1. initially bare Si(100), with buckled dimers (p(2×2)), after adsorbing 0.8 HBr per nm², 1.18 nm² cell: r2SCAN+rVV10 total number of ruptured back bonds in the cell 0.0
2. initially unpassivated copper (100) surface with nitrogen adsorbed to an areal density of 3.9 atoms/nm², A = 1.01 nm² per surface cell: r2SCAN+rVV10 total number of ruptured back bonds in the cell 0.0
3. initially unpassivated InP(110) with hydrogen adsorbed to an areal density of 10.9 atoms/nm², A = 1.47 nm² per surface cell: r2SCAN+rVV10 (remark: a rebuilt layer, which a real surface needn't reach) total number of ruptured back bonds in the cell 2
4. previously adsorbate-free (110) face of rutile-structure SnO2 in which 2 chlorine atoms take the place of each of 2.3 oxygen atoms per nm², A = 1.29 nm² per surface cell: r2SCAN+rVV10 (remark: sensitive to the slab's thickness) total number of ruptured back bonds in the cell 0.0
5. GaN(0001) with every outermost Ga singly capped (OH:H2O = 3:1), after adsorptive uptake of 1.0 HF nm⁻², A = 1.05 nm² per surface cell: r2SCAN+rVV10 (remark: the polar slab has an unscreened field; the starting surface has a lower form) total number of ruptured back bonds in the cell 0.0
6. NH2/NH3-terminated AlN(0001) (3:1, one ligand on every top Al) after NH2-to-Br exchange at 9.0 sites/nm², A = 1.00 nm² per surface cell: r2SCAN+rVV10 (remark: a rebuilt layer, which a real surface needn't reach; the polar slab has an unscreened field) total number of ruptured back bonds in the cell 3
7. rearranged form of bare C54-TiSi2(001), after adsorbing 7.7 H per nm², A = 1.57 nm² per surface cell: r2SCAN+rVV10 (remark: a rebuilt layer, which a real surface needn't reach) total number of ruptured back bonds in the cell 10
8. initially bare β-Si3N4(10-10), after adsorbing 6.8 HF per nm², 1.32 nm² cell: r2SCAN+rVV10 (remark: a rebuilt layer, which a real surface needn't reach) total number of ruptured back bonds in the cell 6